DFT results

r2SCAN gives Co8Fe3Si3Ti2 [P4/mmm, No. 123] a maximum on-site magnetic moment of 3.17 μB, a magnetization of 1.26 T, an absolute DOS spin polarization at EF of 53 % and an E(lowest non-FM order) − E(FM) of 21 meV per magnetic atom.
r2SCAN gives the (20-1) surface of Sn3GeO8 [P2/m] a surface energy of 1.30 J/m^2.
r2SCAN+rVV10 predicts that InLa3O6 [Cmc21, No. 36] has a volumetric mass density of 6.40 g/cc, a formation energy ΔEcp relative to the most competing phases of 42 meV per atom and an E_coh per atom of 6.50 eV per atom.
r2SCAN predicts that pyrite-type zinc peroxide has a shear elastic modulus of 72 GPa and a Young's modulus E of 188 GPa.